Computed values

Crystal	System	Method	Remark	Harmonic wavenumber [cm-1]
a-SiO2 (4.1 OH/nm²)	band of the Si-O stretch of OH bonded to Si (one mode per cell) at the reacting site after the step O-H* + SiMe3Cl → O-SiMe2Cl* + CH4, 1.5 nm² cell	rev-vdW-DF2	such values missed their lab check in r2SCAN+rVV10; one small patch, and a learned potential made the glass; the product may have lower forms; less sure, as it couples to atoms that were held	888